According to LAK on r2SCAN geometries, an O atom (bonded to 2 In and 1 Ga; 2.49 Å from the defect) at interstitial H (charge -1; as H on metal; nearest metals Ga at 1.6 Å, In at 2.1 Å, In at 2.7 Å, Zn at 3.3 Å and In at 3.4 Å) in InGaZnO₄ with an amorphous structure (remark: such values missed their lab check; a learned potential made the glass; usually not the lowest form at this charge) has a quadrupole coupling C_Q of ¹⁷O of 4.43 MHz.